Computed values

monoclinic GeSn [C2/m, No. 12], (010) plane strained biaxially by -3.6%
functional: revTPSS
electronic density of states near the Fermi level (within about 0.2 eV): 0.381 states/eV per atom
energy difference ΔE with respect to the unstrained lattice: 32.52 meV atom⁻¹
mean biaxial stress (tension positive): -7.303 GPa

hexagonal AuCu4Sr [P-6m2, No. 187]
functional: HSE06
electronic density of states near the Fermi level (within about 0.2 eV): 0.325 states/eV per atom

orthorhombic IrMnNiV [Pmmm, No. 47], constrained to the VMnIrRh lattice
functional: N12
remark: doubtful
electronic density of states near the Fermi level (within about 0.2 eV): 1.041 states/eV per atom
Fermi-surface average of vF: 2.747 10⁵ m/s
spin polarisation of the electronic states near the Fermi level: -4.64 %
largest single-site spin moment (m_max): 2.474 μB

tetragonal FeNi3 [I4/mmm, No. 139]
functional: r2SCAN
electronic density of states near the Fermi level (within about 0.2 eV): 0.605 states/eV per atom
spin polarisation of the electronic states near the Fermi level: -55.43 %
largest single-site spin moment (m_max): 3.132 μB
measured: FeNi3 (phase not stated): ordered moment = 2.91 μB (for Fe)

tetragonal AgPt5 [P4/mmm, No. 123], (100) plane strained biaxially by -0.8%
functional: LDA
electronic density of states near the Fermi level (within about 0.2 eV): 1.370 states/eV per atom
energy difference ΔE with respect to the unstrained lattice: 2.043 meV atom⁻¹
mean biaxial stress (tension positive): -2.843 GPa

TaPtS4 [P2/m], on the lattice of VPtS4
functional: vdW-DF-C09
electronic density of states near the Fermi level (within about 0.2 eV): 0.548 states/eV per atom

W2AlC [P63/mmc]
functional: PBEsol
electronic density of states near the Fermi level (within about 0.2 eV): 0.618 states/eV per atom
arithmetic mean of the Voigt and Reuss shear moduli: 107.6 GPa
VRH Young's modulus: 277.7 GPa
elastic stiffness coefficient c11: 327.2 GPa
elastic stiffness coefficient c12: 103.2 GPa
elastic stiffness coefficient c13: 202.7 GPa

MnCo2Ga3 [P4/mmm]
functional: r2SCAN
electronic density of states near the Fermi level (within about 0.2 eV): 0.397 states/eV per atom
spin polarisation of the electronic states near the Fermi level: -22.99 %
arithmetic mean of the Voigt and Reuss shear moduli: 69.27 GPa
VRH Young's modulus: 180.2 GPa
elastic stiffness coefficient c11: 234.0 GPa
elastic stiffness coefficient c12: 108.3 GPa

orthorhombic Al2Co4NiRu [Cmmm, No. 65]
functional: PBEsol
electronic density of states near the Fermi level (within about 0.2 eV): 1.151 states/eV per atom
spin polarisation of the electronic states near the Fermi level: -29.86 %
largest single-site spin moment (m_max): 0.665 μB

face-centered cubic Ta
functional: AM05+SOC
electronic density of states near the Fermi level (within about 0.2 eV): 1.345 states/eV per atom
Fermi-surface average of vF: 5.101 10⁵ m/s

orthorhombic CdTa2 [Fmmm, No. 69]
functional: r2SCAN
electronic density of states near the Fermi level (within about 0.2 eV): 0.608 states/eV per atom
Fermi-surface average of vF: 4.860 10⁵ m/s
arithmetic mean of the Voigt and Reuss shear moduli: 67.08 GPa
VRH Young's modulus: 175.8 GPa
νH: 0.311
longitudinal acoustic velocity (polycrystalline average): 4.173 km s⁻¹

WCu8 [I4/mmm]
functional: HSE06
electronic density of states near the Fermi level (within about 0.2 eV): 0.352 states/eV per atom